First-principles data

initially bare Al(100), after adsorbing 6.3 N per nm² (1.27 nm² cell) was studied in r2SCAN+rVV10 (remark: a rebuilt layer, which a real surface needn't reach; from a provisional projection), where its mean N-Al ICOHP for added N bonded to 3 Al equals -6.56 eV and its average N–Al ICOBI of added N atoms coordinated to 3 Al equals 0.80.